DFT results

formula & symmetry & case & functional & remark & result \\
\hline
non-crystalline In–Ga–Zn oxide with [In]:[Ga]:[Zn] = 3:1:1 & - & O atom (bonded to 1 In and 2 Zn; 3.04 Å from the defect) at interstitial H (charge +1; as a hydroxyl; nearest metals In at 2.6 Å, In at 2.6 Å, In at 2.6 Å, Ga at 2.7 Å and In at 2.8 Å) & LAK on r2SCAN geometries & such values missed their lab check; a learned potential made the glass; includes a lasting rearrangement of the glass & ¹⁷O C_Q 5.10 MHz \\
4H-SiC & P63mc & Cl on C's site next to vanadium (V, which isn't a vacancy) on Si's site, 4H polytype, charge -1, spin 3/2, on the hexagonal site of C and the hexagonal site of Si, about Cs symmetry, nucleus: Cl with 2 Si at 2.19 to 2.20 Å and 1 V at 2.34 Å, part of the defect, 2.34 Å from the atom with the most spin & HSE06 & - & atomic spin population (Voronoi partitioning) 0.092 electrons; integrated s spin density inside the atomic PAW sphere 0.002 electrons; integrated p spin density inside the atomic PAW sphere -0.003 electrons; integrated d spin density inside the atomic PAW sphere 0.029 electrons \\
diamond-cubic Ge & Fd-3m & Ir on Ge's site, in its lowest form at each charge & HSE06 & the spin is unsure & lowest principal value of the elastic dipole tensor for q = -1, EF = E_VBM (positive = expansive) -7.3 eV; middle eigenvalue of the elastic dipole tensor, charge state -1, EF at the valence band maximum (positive for lattice expansion) -5.9 eV; P1 in the -1 charge state for EF = Ev (elastic dipole principal values ordered P1 ≥ P2 ≥ P3, positive for dilatation of the crystal) 8.1 eV \\
(Al, V) co-doped monoclinic HfO₂ (P21/c) with 6.25% Al and 6.25% V on the cation sites & - & no applied stress, one SQS realization with cell contents Hf₂₈Al₂V₂O₆₄ & LDA & not checked against measurements & E − E_Pca2_1 -43.8 meV per formula unit \\
Cl diffusion into the Si-terminated TaSi₂(101̄2) surface & - & Cl at 1.0 at./nm², from its strongest binding site on the surface to its strongest within 2.15 Å below it & r2SCAN+rVV10 on rescaled rev-vdW-DF2 geometries & not checked against measurements; a host atom moved far off its site; the saddle leads to a state with a displaced host atom & effective barrier for the overall process, ZPE not included 7.30 eV \\
reaction Ru(C6H6)(chd)* → Ru(C6H6)* + chd* on Ru(10-15) precovered with 5.9 O per nm² & - & 1.69 nm² cell, chd: 1,3-cyclohexadiene & harmonic transition-state theory on optB88-vdW//rev-vdW-DF2 & the same calculation in rev-vdW-DF2 missed its lab check on clean surfaces' barriers; the barrier may be far too high, as the path may not begin at the reactant's lowest pose; the layer rearranges into a higher form than its reference, and a lower one may exist; the search may have missed a lower arrangement of the layer; no saddle was found on the path; may be too fast, as any rise to the separated fragments isn't counted & log10(reaction probability per collision from the gas) at 300 °C, site blocking by the layer ignored 0.0 \\
amorphous In-Ga oxide (In:Ga = 1:2) & - & O atom (bonded to 1 In and 2 Ga; 2.99 Å from the defect) at an O vacancy holding one H (charge -1; as H on metal; the missing O was bonded to 1 In and 2 Ga; nearest metals Ga at 1.5 Å, In at 1.6 Å, Ga at 2.3 Å, Ga at 3.3 Å and In at 3.4 Å) & r²SCAN & not checked against measurements; a learned potential made the glass; metals trap two of the electrons, and in HSE06 such forms are almost never as stable as charge +1; without the cell's charged background, about 0.2 eV higher per unit of positive charge; with the core hole its sign may differ & ΔEB(O 1s, initial state) with respect to the pristine-film O average -0.13 eV; O 1s BE shift (initial state only, same atom, defective minus pristine) 0.00 eV \\
alpha-quartz SiO₂ & P3₂21, trigonal & S–B defect pair (S(O)–B(Si)), charge +2, spin 1/2, about C1 symmetry, nucleus: O with 2 Si at 1.59 to 1.63 Å, 3.81 Å from the atom with the most spin & r2SCAN on HSE06 geometries & - & ¹⁷O quadrupole coupling constant -5.35 MHz; atomic spin population (Voronoi partitioning) 0.004 electrons \\
a-In-Zn-O (cation ratio In:Zn = 1:5) & - & Zn atom (bonded to 4 O; 2.71 Å from the defect) at interstitial H (charge -1; as H on metal; nearest metals Zn at 1.7 Å, Zn at 1.8 Å, Zn at 2.2 Å, Zn at 2.7 Å and Zn at 2.7 Å) & LAK on r2SCAN geometries & such values missed their lab check; a learned potential made the glass; usually not the lowest form at this charge & ⁶⁷Zn quadrupolar coupling constant C_Q 21.8 MHz \\
adsorbed layer of atomic fluorine on the Si/Ti-terminated Ti₅Si₃(0001) surface & - & 10.4 F/nm² & r2SCAN+rVV10 on rescaled rev-vdW-DF2 geometries & the same calculation in rev-vdW-DF2 missed its lab check on pure metals; the slab may have a lower magnetic state; metastable, as a structure with one of the layer's atoms under the surface lies lower & per-F average adsorption energy relative to gaseous HF minus one-half gaseous H₂, negative if exothermic -1.55 eV \\
interstitial O in amorphous In-Ga-Zn oxide (In:Ga:Zn = 1:3:2) & - & at a site where it rests at charge 0 as a peroxide ion, with O bonded to Ga at 1.88 Å, Zn at 2.05 Å, and O bonded to Zn at 2.13 Å, In at 2.21 Å & HISS & a learned potential made the glass; not checked against measurements, and a related check on crystals missed; a single hole may be bound too weakly; one site in one model; includes a lasting rearrangement of the glass & effective correlation energy U -0.96 eV \\
a 2-atom Bi cluster on hydroxylated monoclinic HfO2(-111), with 2.3 terminal OH and 2.3 bridging OH per nm² & - & lowest heaped or upright form & r2SCAN+rVV10 & - & d_min(Bi-Bi) in the cluster 2.64 angstrom; distance to the nearest surface O atom 2.81 angstrom; net Bader charge of the cluster 0.06 e; cluster net spin magnetic moment from Hirshfeld analysis 0.0 μB; binding energy of the cluster to the surface, relative to the free cluster in the same frozen geometry (positive if bound) 0.58 eV \\
otherwise clean c(4×4)α-reconstructed GaAs(001) & - & reaction C2H5* → C2H5(g) (desorption of a radical) at a surface Ga atom, a neighbouring As bears nothing, the dimer is the middle one of its block, 1.28 nm² cell & HSE06-D3(BJ)//r2SCAN+rVV10 & not checked against measurements; its electronic state is in doubt & E_des 1.68 eV \\
InAl3As4 & P-43m & Cl on As's site, an ordered alloy & r²SCAN & - & Bader charge on Cl for defect charge state q = +2 -0.87 e; Bader charge on Cl for defect charge state q = 0 -0.94 e \\
the reaction Al(CH3)2* + WBr5* → Al(CH3)2Br* + WBr4* on W(110) & - & - & r2SCAN+rVV10//rev-vdW-DF2 & the same calculation in rev-vdW-DF2 missed its lab check; the saddle is mainly another motion than the bond's breaking; a reactant or product has no intact minimum; further bonds break past the saddle & energy barrier measured from the isolated adsorbed reactants 0.27 eV \\
the sublimation 1/2 Er2(OtBu)2(C5H5)4(s) → ErC14H19O(g) & - & molecular crystal, space group P21/c, 2 formula units per primitive cell & rev-vdW-DF2 & this method missed its lab check on differences between like compounds; probably too high, as the crystal has no thermal expansion or disorder; a very soft mode may overstate the entropy and pressure & molar entropy of sublimation at T = 298 K and p = 1 bar 273 J/(mol K) \\
hydroxylated α-Al2O3(0001), with 5.1 terminal OH and 5.1 bridging OH per nm² & - & etch step *Al + *OH + HBr(g) → *Al-Br + H2O(g) (HBr turning OH into H2O), 1.37 nm² cell & HSE06-D3(BJ)//r2SCAN+rVV10 & - & calculated band gap of the thin slab before the reaction step, including surface states 6.73 eV; highest occupied orbital energy of the initial slab on the absolute vacuum scale -8.36 eV; lowest unoccupied level of the slab relative to the vacuum level before reaction -1.63 eV \\
otherwise H-saturated Si(110) surface & - & band of the Si-H stretch of SiH bonded to three Si (one mode per cell) beside the reacting site before the step SiH3CH3(g) → SiH2CH3* + H* (at two bonded surface atoms (bare Si and bare Si)), 1.3 nm² surface cell & PBEsol & not checked against measurements & out-of-plane IR intensity per cell 6.2 km/mol \\
gas-phase ligand exchange NiH(tmeda)Cl + SiH4 → NiH2(tmeda) + SiH3Cl & - & tmeda: tetramethylethylenediamine & collision-limit rate theory on PBE0-D3(BJ)//ωB97X-D3(BJ) & not checked against measurements; no saddle was found, and the real rate may be far lower; a ground state's spin is unsure; needs a change of spin, so may be far slower; a second search found a slower path, over a saddle & upper bound on log10(k∞/cm³ molecule⁻¹ s⁻¹) on the triplet surface at 100 °C -19.0; upper bound on log10(k∞/cm³ molecule⁻¹ s⁻¹) on the triplet surface at 200 °C -17.0; upper bound on log10(k∞/cm³ molecule⁻¹ s⁻¹) on the triplet surface at 300 °C -15.6; upper bound on log10(k∞/cm³ molecule⁻¹ s⁻¹) on the triplet surface at 400 °C -14.7 \\
Pd₂Si & P6̄2m, hexagonal & vacancy-assisted Ag migration, on the Pd sublattice, in a pair with one Pd vacancy & optB86b-vdW on r2SCAN geometries & not checked against measurements; activation energies built on it missed their lab check & migration energy for three-dimensional diffusion 1.38 eV; maximum saddle-point energy of the dopant-moving jumps, with the lowest dopant–vacancy pair as zero 0.57 eV \\
surface reaction Si₂Cl₆(ads) → 2 SiCl₃(ads) on Si-terminated NiSi₂(111) with 5.2 CO per nm² coadsorbed & - & supercell area of 1.15 nm² & rev-vdW-DF2 & this method missed its lab check on clean surfaces' barriers; only an estimate, as no saddle converged & transition-state energy relative to the adsorbed reactant 1.10 eV; TS energy vs. gas-phase reactant 0.48 eV \\
MoS₂ monolayer after addition of O at an areal density of 5.7 per square nanometre & - & recoil ejection of S from the surface, kick along the outward normal to the S atom, which has 2 S-Mo and 1 S-S bonds to the surface and lies 4.55 Å below the highest atom, 1.40 nm² cell at 0 K & r2SCAN molecular dynamics & not checked against measurements & estimated final outward KE of ejected S following a recoil of 6.802 eV 0.85 eV; estimated final outward KE of ejected S following a recoil of 7.177 eV 1.16 eV \\
MoP(PF3) adsorbed on Mo/N-terminated β-Mo2N(001) & - & - & rev-vdW-DF2 & - & shortest Mo-N distance (adsorbate Mo, surface N) 2.05 angstrom; shortest Mo(adsorbate)–Mo(surface) bond length 2.33 angstrom; shortest F-Mo distance (adsorbate F, surface Mo) 2.31 angstrom; shortest P-Mo distance (adsorbate P, surface Mo) 2.55 angstrom; maximum Mo–P bond distance in the adsorbate 2.45 angstrom; maximum F–P bond distance in the adsorbate 1.71 angstrom \\
wet-etch step in which aqueous HF₂⁻ breaks the Si-Ge bond of the SiGe cluster model Si(OH)₃-Ge(SiH₃)₃ & - & 3 additional explicit H₂O, etchant at 1 mol L⁻¹, associative reaction path & LC-ωPBE-D3(BJ)/SMD//B3LYP-D4 & this method missed its lab check; the change with temperature is unreliable; ωB97M-V's barriers for Ge and SiGe are far above those from measured etch rates & log10 of the Eyring rate constant per bond (s⁻¹) at 80 °C and 1 M etchant 3.0 \\